Computed values

[PET-OMat-S (machine-learned potential)] Cd4 S3 Te1 in Cm, #8: atomic volume = 28.5 A^3/atom
[MACE-MPA-0 (machine-learned potential)] Au3In in Pmmn, -0.75% biaxial strain in the (001) plane: minimum optical phonon frequency ω_min at the Γ point (imaginary modes negative) = 33.63 cm^-1